First-principles data

With r²SCAN+rVV10, we obtain for tetragonal lead chromate (PbCrO₄) [I4₁/amd, #141] a ΔEf of -1.78 eV/atom. In the lab, PbCrO4 (P21/c) shows a formation enthalpy of -225.2 kcal/mol (single crystal, 298 K).
With r2SCAN, we obtain for tetragonal VMnH₄ [I4₁/amd, #141] a shear modulus of 57 GPa and a Young's modulus E of 145 GPa.
Calculations on hexagonal Nb₃Mn₃ZnSi₂ [P6̄, #174] with r²SCAN+DMFT at 600 K with a fixed double counting, paramagnetic yield a DMFT gap in the paramagnetic phase of 0.0 eV, a largest single-axis instantaneous local moment from dynamical mean-field theory of 2.18 Bohr magnetons and a largest screened local moment along one axis from paramagnetic DMFT of 0.92 Bohr magnetons.
With r²SCAN+rVV10, we obtain for triclinic Cu₂Hg₂SnO₅ [P1, #1] a mean atomic volume of 13.5 Å^3/atom.
With r²SCAN+rVV10, we obtain for monoclinic TiAgAu₂P₅ [Pm, #6] a mean atomic volume of 17.2 Å^3/atom.
Calculations on orthorhombic ZrPd₂Pt [Cmcm, #63] with r2SCAN yield a shear modulus of 78 GPa and a Young's modulus E of 207 GPa.
Calculations on the (103) surface of Ag2HgZnBr4 [I-42m] with r2SCAN (remark: perhaps lowered by a distortion) yield a specific surface energy of 0.05 J m⁻².
With r2SCAN, we obtain for Zr3I4Br2 [P31m] an incompressibility of 14 GPa.
With a test of r²SCAN+U's magnetic order (no splitting calculated), we obtain for monoclinic Li₄Cr₃Nb₂V₃O₁₆ [Cm, #8] (remark: not an altermagnet) an average altermagnetic splitting ⟨ΔE⟩ from HSE06 of 0.000 eV.
Calculations on orthorhombic Cu₃ZnBeO₅ [Pmna, #53] with r²SCAN+U yield a ΔEf of -1.40 eV/atom.
Calculations on monoclinic SrHfSnS₅ [P2₁/m, #11] with r2SCAN yield a mean atomic volume of 23.6 Å^3/atom.
With r2SCAN, we obtain for rhombohedral AgAsO₃ [R3̄, #148] an incompressibility of 128 GPa.
Calculations on orthorhombic BaSnRuO₅ [Pbam, #55] with r2SCAN yield a theoretical density of 6.14 g cm⁻³, an E_hull (compound itself excluded from the hull) of 147 meV per atom and a cohesive energy of 5.06 eV/atom.
Calculations on the (10-12) surface of Ti2Sn [P63/mmc] with r2SCAN yield a workfunction of 4.08 eV.
With r2SCAN, we obtain for monoclinic AlSi₃N₅ [P2₁/m, #11] a mean atomic volume of 10.7 Å^3/atom.
Calculations on monoclinic cobalt metaborate (CoB₂O₄) [C2/c, #15] with r²SCAN+U yield a ΔEf of -2.27 eV/atom.
With r2SCAN, we obtain for the (110) surface of Cs4Bi3O2F15 [Pmm2] a specific surface energy of 0.05 J m⁻².
With r2SCAN, we obtain for Mn3MoN4 [Pnma] a calculated smallest direct gap of 0.84 eV.
Calculations on monoclinic CrRuSbO₇ [Cc, #9] with r²SCAN+U+rVV10 yield a maximum magnetic moment on an individual atom of 2.07 Bohr magnetons, a Js of 0.22 T, a magnitude of the spin polarisation of the Fermi-level density of states of 93 % and a magnetic energy difference ΔE = E_other − EFM (lowest-energy other order) of -43 meV per magnetic atom.
With HSE06, we obtain for orthorhombic CaB₂H₈ [Ccce, #68] a calculated smallest direct gap of 1.00 eV.
With r²SCAN+rVV10, we obtain for monoclinic CuMg₂InSe₄ [Cm, #8] a mean atomic volume of 25.1 Å^3/atom.
Calculations on MgCoCuSn [F-43m] with r2SCAN yield a calculated energy band gap of 0.00 eV.
With r²SCAN+rVV10, we obtain for cubic MgAgGa₃Bi₄ [P4̄3m, #215] a ΔEf of 0.09 eV/atom.
Calculations on NdCu2O4 [C2/c] with r2SCAN yield a mean atomic volume of 11.6 Å^3/atom.